Crystal; System; Method; Remark; Result
vacuum-separated ZrO2 (011) slab containing 8 cation planes and constructed from the non-centrosymmetric orthorhombic structure (space group Pca2_1); polar axis c, with 2 × (F⁻ added on the positive face and O replaced by F on the negative face) per 38 Å² cell; HSE06 on r²SCAN+rVV10 geometries; "not checked against measurements; includes the effect of the field from its faces' net charge; it may have no barrier to the lower form; rough, as the bare film leaves this phase; only metastable"; per-pair energy of placing charges on the bare film's surfaces by reaction with HF and elimination of H2O (negative means energetically favourable) -1.335 eV
cyclo[CH2CH2CH2CH2CHCH]* on Ir(111); -; r²SCAN+rVV10//rev-vdW-DF2; the same calculation in rev-vdW-DF2 missed its lab check on binding energies; "adsorption free energy in the harmonic approximation at 200 °C and 10 Pa -0.42 eV; adsorption free energy in the harmonic approximation at 300 °C and 10 Pa -0.14 eV; adsorption free energy in the harmonic approximation at 400 °C and 10 Pa 0.13 eV"
gas-phase dissociation Y(SMe)3⁺ → Y(SMe)2 + SMe⁺; -; ωB97M-V//ωB97X-D3(BJ); not checked against measurements; dissociation energy at 0 K 5.06 eV
ferroelectric lithium tantalate; Ru incorporated on the Li sublattice; DD-RSH-CAM; "less sure for a partly filled d or f shell; an unsure finite-size correction; the carriers may be the host's own; a charge may not be stable"; "(5+/4+) defect level above the top of the valence band 0.84 eV; (5+/4+) defect level below the bottom of the conduction band 5.78 eV"
InP (indium(III) phosphide); Si incorporated on the P sublattice, charge -1; r²SCAN; "such values missed their lab check, which had only other elements; one k-point can split like atoms by about 0.3 eV"; "average change in indium 3d binding energy from its perfect-crystal value for 4 atoms 2.5 Å from the defect center (initial-state approximation) -0.68 eV; average change in phosphorus 2p binding energy from its perfect-crystal value for 11 atoms 4.2 Å from the defect center (initial-state approximation) -0.28 eV"
elementary step SiHF2* + * → SiF2* + H* on C54-TiSi2(111) with Si termination; -; rev-vdW-DF2; not checked against measurements; surface reaction energy ΔE, each adsorbate in its own cell -0.12 eV
initially clean Ru(0001) with 4.0 O atoms added per nm²; recoil ejection of O from the surface, kick along the outward normal to the O atom, which has 3 O-Ru bonds to the surface and is outermost, 0.76 nm² cell at 0 K, one trajectory after a recoil of 6.472 eV; r²SCAN molecular dynamics; -; "ΔE_pot at 6.33 fs 1.49 eV; ΔE_pot at 14.24 fs 3.90 eV; ΔE_pot at 25.95 fs 5.30 eV; ΔE_pot at 40.03 fs 5.76 eV; ΔE_pot at 64.03 fs 5.88 eV"
F interstitial in amorphous In-Ga-Zn-O (In:Ga:Zn = 4:1:1); at a site where it rests at charge -1 as a fluoride ion, with F bonded to In at 2.11 Å, In at 2.15 Å, In at 2.64 Å, Fermi level at the conduction band minimum, against ½F2; DD-PBE0; "a learned potential made the glass; not checked against measurements; one site in one model"; E^f (q = -1) -3.36 eV
the product complex of the gas-phase ligand exchange TiI4 + Al(CH3)3 → Ti(CH3)I3 + Al(CH3)2I; singlet; ωB97X-D3(BJ); -; "separation of the aluminum and iodine atoms between which the reaction forms a bond 2.63 Å; MBO of the Al–I bond that forms in the reaction 0.60"
magnesium- and hafnium-codoped wurtzite Al0.67Sc0.33N, with 2.08% and 2.08% of cation sites occupied, respectively; stress-free, one quasi-random Al30Sc16HfMgN48 cell, lowest unconstrained path found for polarization reversal in 48 formula units; r²SCAN; not checked against measurements; energy barrier to polarisation reversal, ΔEb 72.4 meV per formula unit
gaseous SiF2; -; PBE0-D3(BJ); -; Si-F bond distance 1.60 Å
gaseous tetrakis(tert-butoxo)tin (Sn(OtBu)4); "C atom (bonded to 3 H and C; one of 12 alike), isolated molecule"; r²SCAN on r²SCAN+rVV10 geometries; -; "Bader charge on C in the ground state 0.03 e; final-state Bader charge of C, including the core-hole charge -1.07 e; spread of initial-state C 1s binding-energy shifts over like sites (maximum minus minimum) 0.22 eV"